Simulation summary

According to LDA on r2SCAN+rVV10 geometries, a freestanding ZrO<sub>2</sub> membrane with (001) faces and 6 cation layers, derived from the polar oIII polymorph (Pca2_1) (polar axis c, 1×2 cell, with 3 × (F⁻ added on the positive face and O replaced by F on the negative face) per 53 Å² cell) (remark: not checked against measurements; includes the effect of the field from its faces' net charge; rough, as the bare film leaves this phase) has a surface charge-pair formation energy E<sub>f</sub> with respect to the clean film (per pair, HF in, H<sub>2</sub>O out, favorable if negative) of -3.054 eV.
According to PBEsol, Bi-doped, O-deficient anatase TiO<sub>2</sub> (2 Bi_Ti + 1 V_O in 16 f.u.) (lowest arrangement found, stress-free, space group P-1, the ideal anatase cell's axes a ≤ b, single domain at 0 K and fixed strain) (remark: the same calculation in r2SCAN+rVV10 missed its lab check; the anatase cell is partly reconstructed) has a mean static relative permittivity of 40.3, an ε<sub>s</sub> along a of 37.5, a b-axis static k value of 47.9 and a static dielectric constant along c of 35.7.
According to CCSD(T)//ωB97X-D3(BJ), the gas-phase protolysis Ir(CH2CHCH2)(CO)3 + HCl → IrCl(CO)3 + CH3CHCH2 (remark: the same calculation in ωB97M-V missed its lab check on transition metals' reaction enthalpies) has a H(products) − H(reactants) at 298 K of -48.4 kJ/mol.
According to harmonic transition-state theory on RPBE//rev-vdW-DF2, CH<sub>2</sub>C(CH<sub>2</sub>)OH* → CH<sub>2</sub>C(CH<sub>2</sub>)O* + H* on Ir(111) has a log₁₀ of the forward rate constant k<sub>f</sub> (s⁻¹) at 200 °C of 7.9, a log₁₀ of the forward rate constant k<sub>f</sub> (s⁻¹) at 300 °C of 8.7, a log₁₀ of the forward rate constant k<sub>f</sub> (s⁻¹) at 400 °C of 9.3 and a log10 of the reverse reaction rate per site in s⁻¹ at unit coverages and 300 °C of 5.7.
At the r2SCAN+rVV10 level, polar orthorhombic (Pca21) ZrO2 with Cd on 3.12% of the cation sites and compensating vacancies on 1.56% of the O sites (stress-free, one quasi-random Zr31CdO63 cell, uniform polarization reversal through the tetragonal structure) shows an average relative displacement of anions and cations on polarization reversal of 0.539 angstrom and an effective charge per anion over the polarization reversal path of -1.97 e.
At the r2SCAN+rVV10 level, Zn/1H-WSe<sub>2</sub> free-standing monolayer with a four-Se vacancy cluster made of two adjacent empty columns (one Zn atom) (where it lands) (remark: this method missed its lab check) shows a distance from the sheet's mid-plane of 1.62 angstrom.
At the LAK on r2SCAN geometries level, a Ga atom (neighbours O at 1.80, 1.87, 1.88 and 1.88 Å; nearest metal Zn at 2.99 Å; 4.92 Å from the defect) at an O vacancy (charge +1; the missing O was bonded to 3 Ga; nearest metals Ga at 1.6 Å, Ga at 1.9 Å, Ga at 2.4 Å, Zn at 3.5 Å and Zn at 3.7 Å) in amorphous Ga-Zn mixed oxide with a molar Ga-to-Zn ratio of 1:2 (remark: not checked against measurements; a learned potential made the glass; the isotropic part lacks core polarization; this form is never the stable one in HSE06) shows an a<sub>iso</sub> for ⁶⁹Ga of 29.0 MHz, a smallest-magnitude ⁶⁹Ga A-tensor principal value of 26.1 MHz, a gallium-69 principal hyperfine parameter A of intermediate magnitude of 26.2 MHz and a ⁶⁹Ga hyperfine principal value (largest in magnitude) of 34.7 MHz.
According to CCSD(T)//ωB97X-D3(BJ), gaseous Si(OH)(OtBu) (name: (tert-butoxo)(hydroxo)silicon) (remark: not checked against measurements) has a vertical IE of 9.13 eV and an adiabatic ionization energy of 8.48 eV.
According to r2SCAN, an O atom (bonded to 2 In and 1 Ga; 3.18 Å from the defect) at an O vacancy (charge 0; the missing O was bonded to 2 Ga and 1 Zn; nearest metals Ga at 1.4 Å, Ga at 1.5 Å, Zn at 2.1 Å, Ga at 2.8 Å and Ga at 3.7 Å) in amorphous 2:1:1 indium-gallium-zinc oxide (remark: not checked against measurements; a learned potential made the glass; with the core hole its sign may differ) has an O 1s binding energy shift in the initial-state approximation, relative to the O mean in the pristine film of -0.25 eV and an initial-state O 1s core-level binding energy shift relative to the same atom in the defect-free structure of -0.27 eV.
According to r2SCAN-D4//PBE0-D3(BJ), the gas-phase reaction ZnMe(OEt) → ZnMe(OH) + C2H4 (remark: not checked against measurements) has a molar enthalpy of reaction, Δ_rH_m, at 298 K of 56.3 kJ/mol.
At the r2SCAN level, an O atom (bonded to 1 In, 1 Ga and 1 Zn; to 1 In, 2 Ga and 1 Zn without the defect; 2.59 Å from the defect) at interstitial H (charge -1; as a hydroxyl; nearest metals Ga at 2.4 Å, Ga at 2.4 Å, Zn at 2.5 Å, In at 3.1 Å and In at 3.2 Å) in amorphous InGaZnO<sub>4</sub> quenched at 3 K/ps (remark: such values missed their lab check; a learned potential made the glass; metals trap two of the electrons, and in HSE06 such forms are almost never as stable as charge +1; includes a lasting rearrangement of the glass) shows a C_Q (e²qQ/h) of ¹⁷O of 4.81 MHz and an EFG asymmetry parameter η of 0.61.
According to PBE0-D3(BJ), the gas-phase reaction SeH(NEt2) → SeH + NEt2 (remark: not checked against measurements) has a BDE at 298 K of 191.8 kJ/mol and an entropy change of the reaction at 298 K and 1 bar of 164 J/(mol K).
At the TASK level, a-Al<sub>2</sub>O<sub>3</sub>/a-InGaZnO<sub>4</sub> interface with a nearby oxygen vacancy (2.0 Å into the amorphous Al2O3 from interface 2) (remark: one site in one model; shallow levels aren't counted; a lower structure may be missing) shows an equilibrium charge state over the entire bandgap of amorphous InGaZnO<sub>4</sub> of 2 e.
According to HSE06 ΔSCF, a Si atom (bonded to 4 O at 1.58 to 1.80 Å; 5.6 Å from the defect's centre; 4.5 Å into the amorphous SiO2 from the interface) at an O vacancy with added H (charge +3; 0.4 Å into the amorphous InGaZnO4 from the interface) in a stack of atomistic model 2 of the all-amorphous SiO<sub>2</sub>-on-InGaZnO<sub>4</sub> stack (remark: atoms' shifts narrowly missed their lab check; one small model of the interface; includes a wider rearrangement of the stack; atoms move off their sites; the passivant doesn't stay bonded at the defect; the frozen core made Si's shifts 12% too large in test molecules) has a ΔE<sub>B</sub>(Si 2p) referenced to the average line position inside the a-SiO<sub>2</sub> layer without the defect of 2.14 eV.
According to ωB97M-V//ωB97X-D3(BJ), gaseous RuCl3(NH2) (name: amidotrichlororuthenium) has a triplet energy relative to the singlet (without ZPE) of 0.30 eV.
At the rev-vdW-DF2 level, AlBrCl₃* -> AlCl₃* + Br* on γ-TiAl(110) with Al termination shows a r(Al···Br) of the scissile bond in the transition structure of 2.51 angstrom, an absolute value of the transition-state imaginary frequency, frozen slab of 76 1/cm, a net Bader charge on the adsorbate in the activated complex of -1.19 e and a change in forward activation energy on including zero-point energy of 0.01 eV.
At the r2SCAN+rVV10 level, the reaction WF6 → WF5* + F* on bare Ru(0001) (1.01 nm² cell) (remark: not checked against measurements) shows a reaction energy from the separated reactants to the adsorbed products, with the surface annealed of -1.63 eV.
At the HSE06 (relaxed in HSE06) level, oxygen interstitial in a-Ga<sub>2</sub>O<sub>3</sub> (at a site where it rests at charge 0 as a peroxide ion, with O bonded to Ga at 1.97 Å, Ga at 2.01 Å, and O bonded to Ga at 1.88 Å, Ga at 2.12 Å) (remark: a learned potential made the glass; not checked against measurements, and a related check on crystals missed; the RPA puts such levels lower in energy; one site in one model) shows a (0/2−) thermodynamic transition level below the conduction band edge of 1.84 eV.
At the HSE06 level, the nitrogen interstitial (N<sub>i</sub>) in alpha-alumina (in its lowest form at each charge) (remark: the same atoms are lower as another defect; a doubtful state; not checked against measurements) shows a ΔV<sub>rel</sub> (q = -3, E<sub>F</sub> = E<sub>V</sub>) of 18.2 Å^3, a relaxation volume of the defect with charge -3, electron chemical potential at the CBM of -6.5 Å^3, a ∂E^f/∂ε<sub>biax</sub>, (001) plane, tensile ε > 0, q = -3, E<sub>F</sub> = VBM of -766 meV/%, a minimum ∂E<sub>form</sub>/∂ε over orientations, uniaxial tension along [100] with lateral relaxation, charge state -3, Fermi level at E<sub>v</sub> of -294 meV/% and a strain coefficient of the formation energy (tension positive) for uniaxial loading along [100] with free lateral relaxation, most positive over orientations, charge -3, Fermi level at E<sub>V</sub> of -240 meV/%.
According to rev-vdW-DF2//r2SCAN+rVV10, CF<sub>3</sub>COOH on 2×1-reconstructed Si<sub>0.5</sub>Ge<sub>0.5</sub>(100) with both atoms of each dimer capped by one H (coverage 0.82 per nm², reacted: C2H2O2F3 (with H from the surface, on Si)) (remark: not checked against measurements; one random arrangement of the alloy; other products may be lower) has an adsorption energy of the reacted state relative to the gas-phase molecule (negative if exothermic) of -1.38 eV.
At the LAK on r2SCAN geometries level, an O atom (bonded to 1 In and 2 Ga at 1.84 to 2.17 Å) in amorphous In-Ga mixed oxide with a molar In-to-Ga ratio of 1:5 (defect-free, quenched sample 1) (remark: such values missed their lab check; a learned potential made the glass) shows a C_Q (e²qQ/h) of ¹⁷O of 5.21 MHz.
According to harmonic transition-state theory on rev-vdW-DF2, the reaction SiClCH3* → SiCH3* + Cl* on Si-terminated TiSi(210) (axes b < c < a) (remark: this method missed its lab check on barriers) has a log₁₀ of the forward rate constant k<sub>f</sub> (s⁻¹) at 200 °C of 10.2, a log₁₀ of the forward rate constant k<sub>f</sub> (s⁻¹) at 300 °C of 10.7, a log₁₀ of the forward rate constant k<sub>f</sub> (s⁻¹) at 400 °C of 11.0 and a log10 of the reverse reaction rate per site in s⁻¹ at unit coverages and 300 °C of 12.0.
At the DD-PBE0 on r2SCAN geometries level, ruthenium interstitial in amorphous MgSiO<sub>3</sub> (charge +2, Fermi level at mid-gap, mean over cells' lowest sites) (remark: not checked against measurements; a learned potential made the glass; the glass settled further in some cells) shows an incorporation energy relative to an isolated Ru atom of -2.47 eV.
According to RPBE on r2SCAN geometries, Ru impurity in molybdenum phosphide [P-6m2, no. 187] (rich limits set by the pure elements or spontaneous vacancies, ignoring other compounds) (remark: not checked against measurements) has an activation energy for interstitial diffusion at equilibrium under Mo-rich conditions, referenced to the most stable site of 5.88 eV and an activation energy for interstitial diffusion at equilibrium under P-rich conditions, referenced to the most stable site of 7.13 eV.